Computed values

When Ca6YIr2 (C2/c) is calculated with PBE, the net magnetic moment μ is 0.00 μB/atom.

We ran PBE on antiperovskite La3AlC and found that its net magnetic moment μ is 0.00 μB/atom.